Calculated properties

[DFT-r2SCAN] Li4Ce3AgSe8 (space group No. 166): formation energy = -1.57 eV per atom
[DFT-r2SCAN] NiPd5Te (space group No. 123): density = 10.4 g/cm³
[r²SCAN+U] Li4Mn3Cr(PO4)4 (space group Pm): net magnetic moment = 0.04 μB per atom
[r²SCAN+rVV10] C4H5AgN4S2 (space group P-1): distance to the next valence band = 0.23 eV
[r²SCAN+rVV10] Y6PtBi2 (space group P-62m): net magnetic moment = 0.48 μB per atom
[r²SCAN+rVV10] cuprous aluminum chloride (CuAlCl4) (space group No. 33): elastic constant (C44) = 8.9 GPa, elastic constant (C55) = 7.3 GPa, elastic constant (C66) = 10.1 GPa
[DFT-r2SCAN] PbTi4(PO4)6 (space group No. 148): bulk over shear modulus = 1.25, longitudinal sound speed = 6.37 km/s, transverse sound speed = 3.96 km/s, mean sound speed = 4.37 km/s, Debye temperature = 552 K, minimum lattice thermal conductivity = 1.4 W/(m K)
[DFT-r2SCAN] HfNiPd (space group No. 38): states at the Fermi level per eV per atom of its element (Hf 5d) = 0.61, states at the Fermi level per eV per atom of its element (Ni 3d) = 0.28, states at the Fermi level per eV per atom of its element (Pd 4d) = 0.13
[DFT-r2SCAN] Ni3Sb2Te2 (space group No. 12): electrons per atom (filled shells, Ni 3d) = 8.9, band centre from the Fermi level (filled shells, Ni 3d) = -2.30 eV, electrons per atom (filled shells, Sb 5s) = 1.8, band centre from the Fermi level (filled shells, Sb 5s) = -9.69 eV, electrons per atom (filled shells, Sb 5p) = 3.4, band centre from the Fermi level (filled shells, Sb 5p) = -3.75 eV
[r²SCAN+rVV10] diarsenic trioxide (As2O3) (space group No. 4): electrons per atom (filled shells, As 4s) = 1.4, band centre from the valence band top (filled shells, As 4s) = -7.31 eV, electrons per atom (filled shells, As 4p) = 1.7, band centre from the valence band top (filled shells, As 4p) = -4.15 eV, electrons per atom (filled shells, O 2p) = 4.9, band centre from the valence band top (filled shells, O 2p) = -3.68 eV
[DFT-r2SCAN] ZrNi4Zn3 (space group Pmma): field gradient Vzz (Zr) = -2.55 ×10²¹ V/m², field gradient's asymmetry (Zr) = 0.22, quadrupole coupling size (Zr) = 10.9 MHz, highest NQR line (Zr) = 3.23 MHz
[r²SCAN+U] CaMg2VF8 (space group No. 65): magnetisation = 0.23 T
[DFT-HSE06] CsV(C2O4)2·6H2O (space group No. 12): sizes of the largest moments within atomic spheres (V) = 1.53 μB
[r²SCAN+rVV10 shifted to the HSE06 gap] K3Mg2SnCl9 (space group No. 164): refractive index at long wavelengths = 1.76, electronic permittivity = 3.08, refractive index at 589 nm = 1.80, birefringence at long wavelengths = 0.027, birefringence at 589 nm = 0.028, Abbe number = 25
[r²SCAN+rVV10] SnH5C2PO3 (space group No. 9): bulk modulus = 17 GPa
[r²SCAN+rVV10 shifted to the HSE06 gap] Tl2HgGeSe4 (space group No. 121): refractive index at long wavelengths = 3.06, electronic permittivity = 9.39, refractive index at 589 nm = 3.81, birefringence at long wavelengths = 0.152, birefringence at 589 nm = 0.046, onset of direct absorption at 1 per μm = 1.68 eV
[r²SCAN+rVV10] NbW3Te6Se2 (space group No. 25): volume = 24.8 Å³ per atom
[r²SCAN+rVV10] SrSc2Te4 (space group No. 62): shear modulus = 26.4 GPa, Young's modulus = 67.2 GPa, Poisson ratio = 0.27, density = 5.32 g/cm³, hydrostatic bulk modulus = 49.3 GPa, universal anisotropy index = 0.10
[DFT-r2SCAN] L21 Cu2TiIn: wavelength (dip in reflectance) = 520 nm, reflectance (dip in reflectance) = 34 %
[DFT-r2SCAN] LiIr(SO4)2 (space group No. 12): distance to the next valence band = 0.19 eV
[DFT-r2SCAN] Ti2AuN (space group No. 63): plasma frequency = 2.96 eV, rms Fermi velocity = 3.49 ×10⁵ m/s, resistivity times mean free path = 21.8 ×10⁻¹⁶ Ω m², lowest plasma frequency = 2.40 eV, highest plasma frequency = 3.57 eV, resistivity times mean free path along best axis = 16.4 ×10⁻¹⁶ Ω m²
[r²SCAN+U] CaMn3O(PO4)3 (space group No. 11): other spins edge below the valence band top = 0.76 eV, other spins edge above the conduction band bottom = 2.43 eV
[r²SCAN shifted to the HSE06 gap] La2HfSe5 (space group No. 62): calculated onset above band gap = 0.57 eV, onset of direct absorption at 10 per μm = 2.65 eV, direct absorption at 589 nm = 1.8 per μm, efficiency of an ideal solar cell 0.5 μm thick by direct absorption = 16.7 %
[r²SCAN+U] MgCo2(PO4)2F2 (space group No. 2): shear modulus = 60.2 GPa, Young's modulus = 149 GPa, Poisson ratio = 0.24, density = 3.58 g/cm³, hydrostatic bulk modulus = 91.8 GPa, universal anisotropy index = 0.69